{"formula": "CsNa2VO4", "sg": "I-42m", "xc": "r2SCAN", "basal-plane hole effective mass [m₀]": 2.1, "c-axis hole mass mh,c [m₀]": 4.0}